Computed values

| Formula | Space group | Case | Functional | Remark | Result | expt. |
|---|---|---|---|---|---|---|
| orthorhombic scandium orthotantalate | Cmc21 | - | r²SCAN | doubtful: it includes the strain energy of another functional's geometry | enthalpy of formation -3.36 eV atom⁻¹ | - |
| OsSi | Pm-3m | - | LAK | doubtful | near-Fermi-level density of states (DOS, window half-width ≈ 0.2 eV) 0.127 states/eV per atom | - |
| rhombohedral rubidium hexafluoroantimonate | R-3 | biaxially strained by +1.2% in the (10-10) plane | AM05 | - | effective mass of electrons 1.05 m_e | - |
| platinum disulphide | - | nanosheet | r²SCAN | - | calculated lowest direct bandgap 2.167 eV | - |
| tetragonal C5PbSi4 | I-4m2 | - | GFN1-xTB (tight binding) | - | G_VRH 115.9 GPa; modulus of elasticity (Hill average) 286.9 GPa; elastic stiffness constant C11 375.9 GPa; elastic stiffness constant C12 51.55 GPa; elastic stiffness constant C13 126.3 GPa | - |
| TeSe | P4/mmm | -1.5% uniaxial strain along [110] | PBEsol+SOC | - | calculated band-gap energy 0.00 eV | unstrained Se0.5Te0.5 (alloy, P3121): optical gap 0.75 eV (approximate, nominal composition, optical absorption) |
| triclinic C2CuN2S2 | P-1 | biaxially strained by +1% in the (010) plane | PBE+D3(BJ) | - | longest C bond length in the first coordination shell 1.182 Å; (010) out-of-plane strain -0.362 % | - |
| hexagonal GeRuSc | P-62m | - | PET-OMat-S (machine-learned potential) | - | mean atomic volume 16.4 A^3/atom | - |